## CaCu5 (P6/mmm)
PET-OMAD-S (machine-learned potential) results
volume per atom: 14.5 A^3/atom

## Hf2ZrTiO8 (P-42m), [110] axis strained uniaxially by -3%
PBEsol results
volume per atom: 10.6 A^3/atom

## pyrochlore Lu2Zr2O7 (Fd-3m)
MACE-MPA-0 (machine-learned potential) results
volume per atom: 13.0 A^3/atom

## Ru2Ir3Si10 (I4/mmm)
PET-OMat-S (machine-learned potential) results
volume per atom: 15.5 A^3/atom